DFT results

Formula; Symmetry; Method; Remark; Result
orthorhombic CrTiO4; Pmmm, #47; r²SCAN+U; the magnetic order is undecided; net magnetic moment μ 0.33 μB/atom
tetragonal CsZn4BiAs2; P4/mmm, #123; r²SCAN+rVV10; -; atomic volume 24.7 Å³ per atom
CsVF3; R-3m; DFT (r2SCAN); -; E_form -3.07 eV/atom
CsAgHgSe2; Cmme; DD-r²SCANH with spin-orbit coupling; -; excess of the smallest direct bandgap over the fundamental bandgap at the DD-r2SCANH level 0.00 eV
trigonal K6Lu5VO12; P-3m1, #164; r²SCAN+U; -; E_form -2.92 eV/atom
monoclinic Ca2Mn3O8; C2/m, #12; hybrid DFT (HSE06); -; "HSE06 band gap reduction on ferromagnetic spin alignment 0.10 eV; E_g (HSE06, FM) 3.34 eV"
Pb2Mg(BO3)2; R-3m; r²SCAN+rVV10; -; net magnetic moment μ 0.00 μB/atom
hexagonal CaPdAs; P63/mmc, #194; DFT (r2SCAN); -; atomic volume 21.3 Å³ per atom
monoclinic AcAuN; P21/c, #14; r²SCAN+rVV10; -; "crystallographic density D_x 11.13 g/cm^3; E_compound − E_competing phases 95 meV/atom; cohesive energy per atom 5.04 eV/atom; total density of states (TDOS) at E_F 0.03 per eV per atom"
monoclinic Ag2Al4Te7; C2, #5; DFT (r2SCAN); -; E_form -0.48 eV/atom
vysotskite (PdS); P42/m, #84; DFT (r2SCAN); -; net magnetic moment μ 0.00 μB/atom
cubic HfRhGe; F-43m, #216; DFT (r2SCAN); -; E_form -0.76 eV/atom
cubic Ni2MnGa; Fm-3m, #225; DFT (r2SCAN); -; atomic volume 12.0 Å³ per atom
trigonal NiCoMnO6; P312, #149; r²SCAN+U; -; "crystallographic density D_x 4.66 g/cm^3; E_compound − E_competing phases 170 meV/atom"
cubic Co2ZrGe; Fm-3m, #225; DFT (r2SCAN); -; "crystallographic density D_x 8.51 g/cm^3; cohesive energy per atom 5.18 eV/atom; total density of states (TDOS) at E_F 0.183 per eV per atom"
orthorhombic Mn6Au2Sn; Cmcm, #63; DFT (r2SCAN); -; atomic volume 16.2 Å³ per atom
rhombohedral HgNi3SbO8; R-3m, #166; r²SCAN+U; -; atomic volume 14.3 Å³ per atom
orthorhombic Na2CdSiS4; Pmn21, #31; hybrid DFT (HSE06); -; "calculated smallest direct band-gap energy E_g,dir 3.18 eV; crystallographic density D_x 2.66 g/cm^3; E_compound − E_competing phases 27 meV/atom"
trigonal Li3Al3O2(CN2)4; P-3m1, #164; DFT (r2SCAN); -; "crystallographic density D_x 2.64 g/cm^3; E_compound − E_competing phases 96 meV/atom; cohesive energy per atom 5.52 eV/atom"
orthorhombic Cu3NbS4; Fmm2, #42; r²SCAN+rVV10; -; E_form -0.67 eV/atom
triclinic MnTaF6; P-1, #2; r²SCAN+U; -; atomic volume 14.8 Å³ per atom
tetragonal Ni9Si4B2; I-42m, #121; DFT (r2SCAN); -; "crystallographic density D_x 7.25 g/cm^3; cohesive energy per atom 5.32 eV/atom; total density of states (TDOS) at E_F 0.33 per eV per atom"
TmIn; Pm-3m; DFT (r2SCAN); 4f levels left out; calculated electronic band gap 0.00 eV
monoclinic Li2CoRhS4; C2/c, #15; DFT (r2SCAN); -; net magnetic moment μ 0.00 μB/atom